{"compound": "Ga₄PN₂As", "space_group": "Pmm2, orthorhombic", "method": "GGA-PBE", "enthalpy of mixing ΔH_mix from the Pmm2 end members Ga₄P₃As and Ga₄N₃As [meV atom⁻¹]": 128.3}